Calculated properties

Calculations on an ordered monolayer of the amine C6H7N (R-NH2 → RNH2*, R = phenyl) on bare Mo(110) (4.09 molecules per nm², 2 per cell) with rev-vdW-DF2 (remark: not checked against measurements) yield a monolayer formation energy per molecule from the uncoated substrate and the vapor (negative values favorable) of -1.20 eV, a reaction energy per unit area relative to the uncoated surface and gas-phase molecules (negative = favorable) of -4.9 eV/nm² and a bare-substrate work function of 4.85 eV. Calculations on an ordered monolayer of the thiol C2H6S (R-SH → RS* + H*, R = ethyl, H* on a surface anion) on clean alpha-Al₂O₃ (0001) (molecules packed at 3.41 per nm², 2 to a cell) with BEEF-vdW on rev-vdW-DF2 geometries (remark: not checked against measurements) yield a monolayer formation energy per molecule from the uncoated substrate and the vapor (negative values favorable) of -1.36 eV. Calculations on an ordered monolayer of the alkene C8H8 (Si-H* + R-CH=CH2 → Si-CH2CH2R*, R = phenyl) on H–Si(100)-2×1 (two H per dimer, one on each Si) (molecules packed at 3.38 per nm², 2 to a cell) with rev-vdW-DF2 (remark: not checked against measurements) yield a monolayer formation energy per molecule from the uncoated substrate and the vapor (negative values favorable) of -1.60 eV and a reaction energy per unit area relative to the uncoated surface and gas-phase molecules (negative = favorable) of -5.4 eV/nm². Calculations on an ordered monolayer of the alkyne C20H38 (R-C≡CH → RCC* + ½ H2, R = octadecyl) on clean copper (100) surface (molecules packed at 5.26 per nm², 2 to a cell) with BEEF-vdW on rev-vdW-DF2 geometries (remark: not checked against measurements) yield a monolayer formation energy per molecule from the uncoated substrate and the vapor (negative values favorable) of -1.53 eV and a bare-substrate work function of 4.74 eV.